1. InGa2TeSe2, sheet: WC harmonic mean of the directional hole effective masses 0.225 mₑ
2. C8H6S2 [P21/c]: G0W0+BSE E_b (lowest direct exciton) 0.840 eV, energy of the first bright exciton 3.620 eV, index of refraction n at a wavelength of 589 nm accounting for electron-hole attraction 1.981